Simulation summary

DFT-PBEsol run on TiGeSi (P2/c, no. 13), (0 0 1) face, 4.3 Å slab finished: surface energy = 1.79 J/m2
SevenNet-0 (machine-learned potential) run on tin dioxide (P4_2/nmc, no. 137), (1 0 0) face, 10.8 Å slab finished: surface energy = 0.78 J/m2
DFT-r2SCAN run on L10 MnGa (P4/mmm, no. 123), (1 1 0) face, 3.8 Å slab (remark: doubtful: it includes the strain energy of another functional's geometry) finished: surface energy = 1.17 J/m2
DFT (LDA) run on Cd2Zn3S3Se2 (R3m, no. 160), (11-20) face, 8.0 Å slab (remark: doubtful: it includes the strain energy of another functional's geometry) finished: surface energy = 0.48 J/m2